Computed values

KBe2NpBr8 (R-3)
functional: r2SCAN+rVV10 shifted to the HSE06 gap
n_o(589 nm): 1.82
c-axis refractive index at 589 nm: 1.85